Zr4Ta7Zn4 [#58] | the learned potential PET-MAD, at its own relaxed structure and not DFT's | equilibrium volume predicted by a machine-learned interatomic potential: 18.06 Å³/atom | E_f (MLIP energies, MLIP-relaxed geometries): -0.033 eV/atom | ML-potential decomposition energy (negative if stable, all structures relaxed with the same potential): 147 meV atom⁻¹
CoSc2VN4 [P21/c] | the learned potential PET-OMATPES, at its own relaxed structure and not DFT's | equilibrium volume predicted by a machine-learned interatomic potential: 9.93 Å³/atom | E_f (MLIP energies, MLIP-relaxed geometries): -1.309 eV/atom | ML-potential decomposition energy (negative if stable, all structures relaxed with the same potential): 102 meV atom⁻¹